According to ωB97M-V//ωB97X-D3(BJ), gaseous IrF3 (name: iridium trifluoride) (remark: a ground state's spin is unsure) has an Ir 5d AO contribution to the excess-electron MO (optimized anion) of 43 %, a F 2p AO contribution to the excess-electron MO (optimized anion) of 26 %, an Ir 6s AO contribution to the excess-electron MO (optimized anion) of 24 %, a portion of the geometry-optimised anion's extra-electron orbital falling outside the shells occupied in the free atoms of 6 % and an RMS radius of the excess-electron orbital in the relaxed anion of 1.6 angstrom.

According to ωB97M-V//ωB97X-D3(BJ), gaseous IrOCl4 (name: tetrachlorooxoiridium) has an Ir 5d AO contribution to the excess-electron MO (optimized anion) of 45 %, a Cl 3p AO contribution to the excess-electron MO (optimized anion) of 30 %, an O 2p AO contribution to the excess-electron MO (optimized anion) of 25 % and an RMS radius of the excess-electron orbital in the relaxed anion of 1.8 angstrom.

According to ωB97M-V//ωB97X-D3(BJ), gaseous IrFCl3 (name: trichlorofluoroiridium) has an Ir 5d AO contribution to the excess-electron MO (optimized anion) of 65 %, a Cl 3p AO contribution to the excess-electron MO (optimized anion) of 28 %, a F 2p AO contribution to the excess-electron MO (optimized anion) of 6 % and an RMS radius of the excess-electron orbital in the relaxed anion of 1.7 angstrom.

According to ωB97M-V//ωB97X-D3(BJ), gaseous IrFCl2 (name: dichlorofluoroiridium) has an Ir 5d AO contribution to the excess-electron MO (optimized anion) of 72 %, a Cl 3p AO contribution to the excess-electron MO (optimized anion) of 18 %, a F 2p AO contribution to the excess-electron MO (optimized anion) of 7 % and an RMS radius of the excess-electron orbital in the relaxed anion of 1.6 angstrom.

According to ωB97M-V//ωB97X-D3(BJ), gaseous Ir(CO)(N2) (name: carbonyl(dinitrogen)iridium) has an Ir 5d AO contribution to the excess-electron MO (optimized anion) of 90 %, an Ir 6s AO contribution to the excess-electron MO (optimized anion) of 4 % and an RMS radius of the excess-electron orbital in the relaxed anion of 1.3 angstrom.

According to ωB97M-V//ωB97X-D3(BJ), gaseous IrFCl (name: chlorofluoroiridium) has an Ir 5d AO contribution to the excess-electron MO (optimized anion) of 97 % and an RMS radius of the excess-electron orbital in the relaxed anion of 1.1 angstrom.

According to ωB97M-V//ωB97X-D3(BJ), gaseous Ir(Me-amd)2 (name: bis(N,N'-dimethylacetamidinato)iridium) (remark: more diffuse functions might bind the anion more) has an Ir 5d AO contribution to the excess-electron MO (optimized anion) of 84 %, a N 2p AO contribution to the excess-electron MO (optimized anion) of 11 % and an RMS radius of the excess-electron orbital in the relaxed anion of 1.5 angstrom.

At the ωB97M-V//ωB97X-D3(BJ) level, gaseous Ir(C2H4)2 (name: bis(ethylene)iridium) shows an Ir 5d AO contribution to the excess-electron MO (optimized anion) of 82 %, an Ir 6s AO contribution to the excess-electron MO (optimized anion) of 12 % and an RMS radius of the excess-electron orbital in the relaxed anion of 1.3 angstrom.